With HSE06 hybrid DFT, we obtain for HfBrCl (C2/m, no. 12) a calculated direct gap E$_g$^dir of 1.22 eV. With r2SCAN meta-GGA, we obtain for SrCrSi$_2$O$_6$ (C2/c, no. 15) an average volume per atom of 12 A^3/atom. Calculations on MnCo4P (P4/nmm) with r2SCAN meta-GGA yield a net magnetization of 1.6 μ_B/atom. With r²SCAN+rVV10, we obtain for K$_2$PtTe$_2$ (Immm, no. 71) a bulk modulus K of 28 GPa.